Calculated properties

According to DFT-PBEsol, MoW<sub>2</sub>Nb<sub>3</sub> [No. 99] has a bulk modulus of 241 GPa.
According to EAM (force field), NiCo<sub>8</sub>PdCu [No. 8] has a bulk modulus of 168 GPa.
At the PET-OMat-S (machine-learned potential) level, Al<sub>3</sub>In<sub>4</sub>P<sub>5</sub>Sb<sub>2</sub> [No. 8] shows a bulk modulus of 57 GPa.
At the DFT-PBEsol level, PtNaRbC<sub>6</sub>N<sub>6</sub> [No. 149] shows a bulk modulus of 18 GPa.
At the MACE-MPA-0 (machine-learned potential) level, ZnPdSrGe<sub>2</sub> [No. 119] shows a bulk modulus of 66 GPa.
According to PET-OMat-S (machine-learned potential), V10MnCuSi4 [I-42m] has a bulk modulus of 180 GPa.
According to PET-OMAD-S (machine-learned potential), Al<sub>4</sub>Ga<sub>2</sub>La [No. 65] has a bulk modulus of 70 GPa.
At the MACE-MPA-0 (machine-learned potential) level, ordered Mg<sub>0.5</sub>Hg<sub>0.25</sub>Zn<sub>0.25</sub>S [No. 121] shows a bulk modulus of 58 GPa.
At the SevenNet-l3i5 (machine-learned potential) level, TiTaZrHfO<sub>8</sub> [No. 3] shows a bulk modulus of 158 GPa.
According to DFT (r2SCAN), Rh<sub>3</sub>Mn<sub>2</sub>Ge [No. 65] has a bulk modulus of 189 GPa.
At the DFT-PBEsol level, PbKP [No. 186] shows a bulk modulus of 25 GPa.
According to EAM (force field), Al<sub>8</sub>Co<sub>2</sub>Fe [No. 71] (remark: not the ground state; doubtful: it relaxed to a cell whose proportions differ from the given one's by over 8%) has a bulk modulus of 89 GPa.
At the DFT-PBEsol level, Pt<sub>2</sub>Y<sub>3</sub>Si<sub>3</sub> [No. 63] shows a bulk modulus of 122 GPa.
At the DFT (r2SCAN) level, ZrAuGa [F-43m] shows a bulk modulus of 129 GPa.
According to PET-OMAD-S (machine-learned potential), ZnCd2Hg2Se2Te3 [Cm] has a bulk modulus of 45 GPa.
According to DFT-PBEsol, Al<sub>4</sub>Ni<sub>5</sub>Sc [No. 123] has a bulk modulus of 158 GPa.
At the DFT-PBEsol level, InAl<sub>2</sub>YN<sub>4</sub> [No. 10] shows a bulk modulus of 205 GPa.
According to DFT-PBEsol, TaNbW2Co6Ni6 [Imm2] has a bulk modulus of 276 GPa.
According to GFN1-xTB (tight binding), ordered Ge<sub>1.5</sub>Si<sub>1.5</sub>C<sub>4</sub> [No. 160] has a bulk modulus of 213 GPa.
At the hybrid DFT (HSE06) level, BiSn<sub>2</sub>Pd<sub>9</sub> [No. 123] shows a bulk modulus of 154 GPa.
At the PET-OMat-S (machine-learned potential) level, ordered Zr<sub>0.5</sub>Ti<sub>1.5</sub>TaGe<sub>2</sub> [No. 38] shows a bulk modulus of 147 GPa.
According to MACE-MPA-0 (machine-learned potential), Ru<sub>2</sub>MoHf<sub>3</sub> [No. 123] has a bulk modulus of 189 GPa.
At the DFT-PBEsol level, Ta2W6NbMo [Amm2] shows a bulk modulus of 281 GPa.
At the EAM (force field) level, Cu<sub>4</sub>AlTa [No. 216] shows a bulk modulus of 112 GPa.
According to DFT-PBEsol, ordered Hf<sub>0.25</sub>Ti<sub>0.75</sub>TaCr [No. 10] has a bulk modulus of 191 GPa.
At the PET-MAD-S 1.6 (machine-learned potential) level, CaCdC4N4S4 [C2] shows a bulk modulus of 11 GPa.
At the PET-OMat-S (machine-learned potential) level, AcLi<sub>3</sub>As<sub>2</sub> [No. 12] shows a bulk modulus of 48 GPa.
According to DFT (r2SCAN), CuLiMgSiSTe<sub>3</sub> [No. 1] has a bulk modulus of 44 GPa.
At the SevenNet-l3i5 (machine-learned potential) level, Au<sub>4</sub>ZrSc<sub>5</sub> [No. 123] shows a bulk modulus of 94 GPa.
According to DFT-PBEsol, Mg2Rh5B4 [Fmmm] has a bulk modulus of 178 GPa.
At the DFT-PBEsol level, FeCrNbTa [No. 99] shows a bulk modulus of 234 GPa.
At the DFT-PBEsol level, BaIr2BAs [I4mm] shows a bulk modulus of 102 GPa.